According to EAM (force field), the (11-20) surface of CoAg2Cu [R3m] (5.4 Å film) has a surface energy of 1.3 J/m2.

According to LDA, Ge substituting for As (6-fold site) in WAs2 [C2/m] (1 in 24) (remark: doubtful: it includes the strain energy of another functional's geometry) has a substitution energy of -0.2 eV.